Relaxed structures from a DFT study of Mn on In's site at the In core of the 90° Shockley partial in InP (F-43m)

They can include metastable forms and reference structures, such as a clean host or a free molecule. Learned potentials proposed many of the starting structures, and made any amorphous part.

The defect in the dipole's cell (In287MnP288, charge +3, net moment 5 μB), relaxed in r2SCAN:
576
Lattice="20.4103 -20.5032 0.021 22.9027 20.5032 -0.0398 0 0 16.707" pbc="T T T"
P 21.225 -17.526 0.016
In 23.612 -16.655 0.028
P 16.282 -14.102 0.013
P 23.509 -14.099 0.013
In 18.7 -13.249 0.011
P 11.415 -10.684 0.026
In 8.964 -6.376 0.022
In 30.704 -6.417 0.013
P 30.785 -3.855 -0.001
P 37.702 -3.925 -0.004
P 8.888 -3.802 0.029
In 3.972 -2.988 0.02
In 1.131 0.426 0.018
P 36.883 2.93 -0.007
P 7.937 2.987 -0.003
In 39.298 3.843 -0.024
P 17.417 6.425 -0.013
P 24.591 6.421 -0.017
P 31.877 6.353 0.037
In 34.304 7.233 -0.006
In 19.819 7.274 -0.019
In 27.016 7.266 -0.006
P 12.65 9.813 -0.019
P 19.835 9.824 -0.006
P 27.053 9.828 -0.009
In 15.047 10.646 0.023
In 22.233 10.69 -0.016
In 29.474 10.68 0.009
P 22.186 13.247 -0.018
P 29.453 13.25 -0.009
In 17.4 14.033 -0.01
In 24.59 14.099 -0.02
P 24.467 16.657 -0.033
In 19.65 17.494 -0.031
P 3.569 -0.446 0.097
In 8.298 0.432 0.088
In 31.862 3.774 0.107
P 15.011 13.188 0.08
In 33.191 -3.081 0.282
P 33.941 -0.613 0.899
P 36.014 -0.628 1.741
P 15.688 -0.414 1.946
In 11.574 0.674 1.948
In 12.667 -6.349 2.045
P 12.749 -3.759 1.968
In 15.253 -2.949 2.024
P 30.044 -0.493 1.993
P 22.945 -0.436 2.016
In 18.141 0.421 2.018
In 25.388 0.45 1.967
In 40.871 0.444 2.049
P 18.466 2.97 2.044
P 25.695 2.995 2.047
In 13.816 3.947 2.047
In 9.042 7.323 2.035
P 17.633 -17.513 2.095
In 20.04 -16.653 2.105
P 19.914 -14.1 2.098
P 27.079 -14.055 2.079
In 15.028 -13.284 2.102
In 22.315 -13.242 2.099
P 15.036 -10.702 2.097
P 22.285 -10.686 2.086
P 29.443 -10.65 2.075
In 31.855 -9.875 2.079
In 10.209 -9.791 2.118
In 17.463 -9.846 2.09
In 24.679 -9.816 2.087
P 17.522 -7.276 2.08
P 24.719 -7.262 2.075
P 31.846 -7.344 2.084
P 10.227 -7.199 2.109
In 19.948 -6.422 2.075
In 27.116 -6.408 2.076
P 20.099 -3.859 2.064
P 27.224 -3.853 2.061
P 5.239 -3.819 2.116
In 36.521 -3.14 2.099
In 22.526 -2.977 2.057
In 29.623 -3.033 2.082
In 7.655 -2.93 2.149
P 4.399 2.973 2.087
P 11.392 3.16 2.068
In 35.545 3.709 2.079
In 28.156 3.823 2.062
In 6.745 3.908 2.057
In 20.876 3.85 2.051
P 35.506 6.306 2.07
P 20.991 6.405 2.069
P 28.234 6.389 2.075
P 13.831 6.473 2.071
In 30.671 7.227 2.13
In 16.241 7.276 2.075
In 23.397 7.279 2.071
P 16.244 9.814 2.104
P 23.433 9.837 2.075
P 30.7 9.81 2.097
In 18.639 10.668 2.082
In 25.846 10.694 2.078
P 18.591 13.217 2.087
P 25.818 13.257 2.072
In 20.978 14.087 2.073
In 28.232 14.118 2.08
P 20.85 16.642 2.058
In 23.237 17.509 2.055
P 22.875 20.057 2.067
In 34.229 -6.528 2.215
In 4.822 0.434 2.154
P 33.03 2.882 2.246
P 7.307 -0.376 2.285
P 34.17 -3.994 2.405
In 32.35 0.415 2.642
P 12.361 -0.483 4.039
In 28.824 0.43 4.027
In 37.097 0.424 3.992
P 16.43 -3.824 4.138
P 23.684 -3.848 4.147
In 11.601 -2.98 4.116
In 18.902 -2.996 4.143
In 26.09 -2.979 4.146
P 19.331 -0.454 4.1
P 26.433 -0.434 4.112
P 39.582 -0.439 4.063
In 21.779 0.439 4.109
In 14.742 0.471 4.101
P 14.936 3.008 4.125
P 22.059 2.988 4.137
P 36.854 2.965 4.149
In 39.294 3.829 4.135
In 17.34 3.863 4.133
In 24.489 3.858 4.135
P 10.241 6.548 4.134
P 24.456 16.65 4.147
In 19.649 17.525 4.134
P 21.239 -17.526 4.192
In 23.629 -16.66 4.199
P 16.277 -14.114 4.184
P 23.507 -14.109 4.187
In 18.696 -13.257 4.184
In 25.891 -13.24 4.183
P 11.417 -10.695 4.198
P 18.677 -10.696 4.175
P 25.852 -10.692 4.173
In 13.833 -9.798 4.178
In 21.089 -9.838 4.173
In 28.241 -9.848 4.167
P 21.14 -7.278 4.161
P 28.246 -7.313 4.165
P 13.863 -7.207 4.162
In 30.661 -6.581 4.178
In 16.313 -6.398 4.157
In 23.544 -6.405 4.161
In 9.022 -6.283 4.2
P 30.641 -4.061 4.155
P 37.713 -3.901 4.2
P 9.051 -3.666 4.213
In 3.954 -2.993 4.196
P 3.603 -0.443 4.213
In 1.175 0.43 4.172
P 29.348 2.948 4.174
P 7.865 3.104 4.174
In 10.205 4.035 4.179
P 31.873 6.344 4.242
P 17.408 6.408 4.162
P 24.602 6.418 4.153
In 34.306 7.219 4.165
In 12.648 7.322 4.152
In 19.81 7.265 4.155
In 27.026 7.275 4.159
P 12.642 9.85 4.163
P 19.831 9.814 4.166
P 27.072 9.843 4.162
In 15.055 10.632 4.199
In 22.229 10.684 4.163
In 29.495 10.714 4.176
P 22.183 13.239 4.16
P 29.503 13.298 4.164
In 17.402 14.05 4.181
In 24.585 14.094 4.158
In 31.847 3.765 4.329
P 15.032 13.164 4.256
In 8.35 0.598 4.448
In 32.928 -3.118 4.483
P 32.251 -0.631 5.121
In 10.848 0.673 5.726
P 30.17 -0.628 5.938
P 36.132 -0.502 6.137
P 17.528 -7.264 6.24
In 19.954 -6.417 6.246
P 20.101 -3.855 6.226
P 27.188 -3.887 6.246
In 29.584 -3.121 6.229
In 22.529 -2.977 6.234
P 15.776 -0.477 6.211
P 22.911 -0.433 6.218
In 18.244 0.43 6.207
In 40.838 0.429 6.154
In 25.334 0.462 6.221
P 18.472 2.98 6.234
P 25.67 3.004 6.235
P 11.414 3.108 6.202
In 13.783 3.938 6.166
In 20.894 3.852 6.231
In 28.118 3.852 6.233
P 20.992 6.406 6.244
P 13.833 6.463 6.23
In 9.042 7.328 6.237
In 16.238 7.277 6.248
In 23.402 7.272 6.241
P 23.431 9.829 6.249
P 25.807 13.24 6.245
In 20.981 14.097 6.245
In 28.22 14.092 6.248
P 20.847 16.655 6.226
In 23.235 17.521 6.233
P 22.879 20.072 6.208
P 17.609 -17.524 6.267
In 20.024 -16.667 6.276
P 19.904 -14.111 6.274
P 27.079 -14.054 6.288
In 22.307 -13.253 6.275
In 15.072 -13.24 6.274
P 15.054 -10.671 6.262
P 22.277 -10.696 6.264
P 29.444 -10.643 6.263
In 31.853 -9.858 6.281
In 10.212 -9.796 6.286
In 17.479 -9.83 6.26
In 24.672 -9.827 6.259
P 24.707 -7.275 6.252
P 31.847 -7.324 6.29
P 10.228 -7.201 6.286
In 27.105 -6.437 6.255
In 12.666 -6.348 6.274
P 5.212 -3.852 6.276
P 12.733 -3.747 6.292
In 7.619 -2.958 6.285
In 15.245 -3.024 6.261
In 36.514 -3.048 6.272
In 4.672 0.432 6.348
P 4.385 2.98 6.28
In 35.64 3.834 6.279
In 6.737 3.906 6.283
P 28.222 6.411 6.256
P 35.556 6.394 6.256
In 30.656 7.254 6.305
P 16.244 9.813 6.287
P 30.695 9.829 6.272
In 18.642 10.66 6.255
In 25.845 10.68 6.25
P 18.6 13.207 6.26
In 34.241 -6.519 6.359
P 7.068 -0.449 6.399
P 33.217 2.936 6.428
P 34.195 -3.979 6.478
In 33.849 0.462 6.817
P 10.833 -0.378 8.16
P 26.627 -0.426 8.234
In 29.122 0.438 8.177
In 37.374 0.399 8.17
In 28.265 -9.79 8.347
P 13.893 -7.251 8.338
P 21.139 -7.27 8.338
P 28.301 -7.243 8.346
In 16.336 -6.433 8.34
In 23.547 -6.4 8.339
P 16.484 -3.865 8.325
P 37.702 -3.926 8.349
P 23.692 -3.838 8.325
In 18.937 -3.007 8.323
In 26.1 -2.954 8.327
In 11.305 -2.935 8.311
P 19.344 -0.463 8.309
P 39.766 -0.454 8.288
In 21.765 0.442 8.309
In 15.082 0.684 8.286
P 36.883 2.93 8.347
P 7.932 2.987 8.349
P 22.06 2.988 8.323
P 29.381 2.977 8.3
P 14.911 3.153 8.317
In 39.298 3.843 8.33
In 17.37 3.911 8.324
In 24.485 3.87 8.326
In 10.245 3.966 8.281
P 17.417 6.442 8.341
P 24.592 6.423 8.337
P 10.245 6.491 8.315
In 34.303 7.232 8.348
In 12.648 7.284 8.322
In 19.827 7.281 8.335
In 27.017 7.266 8.347
P 12.65 9.813 8.335
P 19.835 9.828 8.347
P 27.053 9.828 8.345
In 22.235 10.691 8.338
P 22.186 13.248 8.335
P 29.452 13.249 8.344
In 17.4 14.033 8.344
In 24.591 14.1 8.334
P 24.466 16.657 8.321
In 19.65 17.494 8.323
P 21.225 -17.526 8.369
In 23.612 -16.654 8.382
P 16.282 -14.102 8.367
P 23.509 -14.099 8.366
In 18.701 -13.249 8.364
In 25.882 -13.191 8.359
P 11.414 -10.685 8.379
P 18.676 -10.687 8.353
P 25.871 -10.646 8.35
In 13.841 -9.829 8.358
In 21.089 -9.832 8.351
In 8.962 -6.378 8.376
In 30.704 -6.417 8.366
P 30.785 -3.855 8.352
P 8.883 -3.803 8.383
In 3.971 -2.988 8.373
In 1.131 0.426 8.373
In 8.29 0.431 8.438
P 31.877 6.352 8.39
In 15.046 10.645 8.377
In 29.474 10.679 8.362
P 15.011 13.187 8.434
P 3.569 -0.446 8.452
In 31.862 3.773 8.461
In 33.191 -3.082 8.636
P 33.94 -0.613 9.252
P 36.013 -0.628 10.095
P 12.734 -3.765 10.324
P 30.043 -0.493 10.347
In 25.39 0.45 10.323
In 11.515 0.669 10.326
P 17.633 -17.513 10.449
P 27.078 -14.054 10.433
P 22.285 -10.686 10.44
P 29.442 -10.647 10.429
In 31.855 -9.875 10.434
In 17.464 -9.849 10.444
In 24.679 -9.816 10.441
P 17.523 -7.279 10.437
P 24.719 -7.262 10.428
P 31.846 -7.344 10.437
In 12.664 -6.359 10.4
In 19.949 -6.424 10.429
In 27.116 -6.408 10.43
P 20.102 -3.86 10.42
P 27.223 -3.852 10.415
In 15.241 -3.013 10.38
In 22.529 -2.977 10.411
In 29.622 -3.033 10.436
P 15.761 -0.462 10.387
P 22.946 -0.435 10.378
In 18.228 0.432 10.4
In 40.87 0.444 10.403
P 4.399 2.973 10.441
P 18.473 2.981 10.41
P 25.696 2.995 10.402
P 11.367 3.158 10.424
In 35.545 3.709 10.433
In 28.157 3.823 10.417
In 6.745 3.909 10.414
In 20.891 3.856 10.41
P 35.505 6.306 10.424
P 20.992 6.409 10.424
P 28.234 6.389 10.429
P 13.826 6.473 10.423
In 9.039 7.326 10.392
In 16.239 7.274 10.439
In 23.4 7.282 10.426
P 23.434 9.839 10.429
In 18.638 10.667 10.438
In 25.847 10.695 10.432
P 18.59 13.216 10.441
P 25.818 13.258 10.426
In 20.978 14.087 10.427
In 28.233 14.118 10.435
P 20.85 16.642 10.412
In 23.236 17.508 10.409
P 22.875 20.056 10.421
In 20.04 -16.653 10.459
P 19.914 -14.1 10.452
In 15.028 -13.285 10.456
In 22.315 -13.242 10.453
P 15.036 -10.703 10.451
In 10.209 -9.794 10.472
P 10.224 -7.201 10.463
P 5.238 -3.819 10.47
In 36.521 -3.14 10.452
In 7.654 -2.928 10.505
In 4.824 0.435 10.508
In 13.779 3.951 10.464
In 30.67 7.226 10.483
P 16.242 9.812 10.458
P 30.699 9.809 10.451
In 34.229 -6.529 10.569
P 7.311 -0.374 10.641
P 33.03 2.882 10.599
P 34.17 -3.995 10.758
In 32.35 0.415 10.995
In 37.097 0.424 12.346
P 12.358 -0.487 12.385
P 39.582 -0.439 12.417
In 28.824 0.43 12.381
P 21.24 -17.526 12.546
P 16.277 -14.114 12.538
P 23.508 -14.109 12.542
In 18.696 -13.257 12.538
In 25.892 -13.24 12.538
P 18.677 -10.696 12.53
P 25.852 -10.693 12.527
In 13.833 -9.798 12.532
In 21.089 -9.838 12.527
In 28.241 -9.848 12.522
P 21.14 -7.278 12.516
P 28.246 -7.313 12.519
P 13.863 -7.208 12.517
In 30.66 -6.581 12.532
In 16.313 -6.399 12.514
In 23.544 -6.405 12.515
P 30.641 -4.061 12.509
P 16.431 -3.825 12.499
P 23.684 -3.848 12.502
In 3.954 -2.992 12.55
In 11.601 -2.984 12.485
In 18.902 -2.997 12.498
In 26.09 -2.98 12.501
P 19.334 -0.454 12.497
P 26.433 -0.434 12.467
In 1.176 0.43 12.525
In 21.781 0.439 12.476
In 14.734 0.469 12.521
P 29.348 2.948 12.528
P 14.934 3.006 12.497
P 22.059 2.987 12.497
P 36.854 2.965 12.502
P 7.864 3.103 12.53
In 39.294 3.829 12.489
In 17.338 3.861 12.509
In 24.489 3.858 12.491
In 10.2 4.042 12.547
P 17.406 6.407 12.521
P 24.602 6.418 12.507
P 10.239 6.553 12.489
In 34.306 7.219 12.519
In 12.649 7.321 12.514
In 19.809 7.264 12.514
In 27.026 7.275 12.513
P 12.643 9.849 12.517
P 19.83 9.814 12.521
P 27.072 9.843 12.516
In 22.228 10.683 12.518
In 29.495 10.714 12.53
P 22.183 13.239 12.514
P 29.503 13.298 12.518
In 17.402 14.05 12.535
In 24.585 14.094 12.512
P 24.456 16.651 12.501
In 19.649 17.525 12.488
In 23.63 -16.66 12.554
P 11.418 -10.695 12.552
In 9.022 -6.284 12.557
P 37.713 -3.901 12.553
P 9.05 -3.667 12.567
P 3.604 -0.442 12.567
P 31.873 6.344 12.596
In 15.055 10.631 12.555
P 15.032 13.164 12.61
In 31.847 3.765 12.683
In 32.928 -3.118 12.836
In 8.363 0.599 12.806
P 32.251 -0.631 13.474
In 10.862 0.676 14.091
P 30.17 -0.628 14.291
P 36.133 -0.502 14.49
In 40.839 0.429 14.507
P 17.609 -17.524 14.621
In 20.025 -16.667 14.63
P 19.904 -14.111 14.628
P 27.08 -14.055 14.643
In 22.307 -13.253 14.629
In 15.072 -13.239 14.627
P 15.054 -10.67 14.616
P 22.277 -10.696 14.618
P 29.444 -10.643 14.617
In 31.854 -9.858 14.635
In 10.213 -9.793 14.64
In 17.478 -9.827 14.614
In 24.672 -9.827 14.612
P 17.527 -7.261 14.597
P 24.707 -7.275 14.605
P 31.847 -7.324 14.643
P 10.232 -7.199 14.64
In 19.952 -6.415 14.6
In 27.105 -6.437 14.609
In 12.67 -6.339 14.629
P 5.214 -3.852 14.63
P 20.099 -3.854 14.583
P 27.188 -3.887 14.601
P 12.751 -3.742 14.647
In 29.584 -3.12 14.583
In 7.621 -2.956 14.641
In 15.262 -2.958 14.616
In 22.525 -2.978 14.589
In 36.514 -3.048 14.625
P 15.707 -0.426 14.649
P 22.912 -0.434 14.581
In 18.156 0.417 14.585
In 25.333 0.462 14.578
P 4.386 2.979 14.635
P 18.465 2.968 14.598
P 25.67 3.004 14.59
P 11.426 3.113 14.553
In 20.877 3.846 14.589
In 35.64 3.834 14.633
In 6.739 3.905 14.64
In 13.814 3.919 14.585
In 28.117 3.852 14.587
P 20.99 6.401 14.599
P 28.222 6.411 14.61
P 35.556 6.394 14.609
P 13.835 6.454 14.584
In 9.044 7.328 14.597
In 16.236 7.274 14.612
In 23.399 7.27 14.596
P 16.245 9.812 14.641
P 23.431 9.827 14.603
P 30.696 9.83 14.625
In 18.642 10.659 14.611
In 25.844 10.679 14.604
P 18.601 13.206 14.614
P 25.807 13.24 14.599
In 20.981 14.097 14.599
In 28.22 14.093 14.602
P 20.847 16.655 14.58
In 23.235 17.521 14.586
P 22.88 20.071 14.561
In 34.241 -6.519 14.713
In 4.677 0.43 14.701
In 30.657 7.254 14.659
P 34.195 -3.978 14.832
P 7.074 -0.446 14.754
P 33.218 2.936 14.781
In 33.849 0.462 15.17
P 10.831 -0.382 16.512
In 29.123 0.438 16.531
In 37.374 0.399 16.523
P 39.766 -0.454 16.641
P 26.629 -0.427 16.588
Mn 14.963 0.654 16.641
In 10.256 3.958 16.636
In 25.882 -13.192 16.713
P 18.676 -10.686 16.706
P 25.871 -10.646 16.704
In 13.841 -9.825 16.711
In 21.088 -9.831 16.705
In 28.266 -9.79 16.701
P 21.138 -7.27 16.692
P 13.894 -7.249 16.692
P 28.301 -7.244 16.7
In 16.333 -6.416 16.693
In 23.546 -6.4 16.693
P 16.477 -3.854 16.678
P 23.691 -3.839 16.678
In 18.926 -2.999 16.677
In 26.098 -2.955 16.68
In 11.315 -2.938 16.662
P 19.328 -0.459 16.661
In 21.743 0.44 16.662
P 14.918 3.03 16.674
P 22.056 2.985 16.676
P 29.381 2.977 16.654
In 17.311 3.887 16.676
In 24.48 3.868 16.679
P 10.251 6.486 16.669
In 12.655 7.282 16.674
